Calculated properties

Crystal  Symmetry  Functional  Net magnetic moment [μB per atom]
La5B4N9  Pbcm  DFT-r2SCAN  0.00
RaSe3Ta  No. 194  r2SCAN+rVV10  0.00
CaPt3Sc2  No. 123  DFT-r2SCAN  0.00
Al4AsP3  No. 215  DFT-HSE06  0.00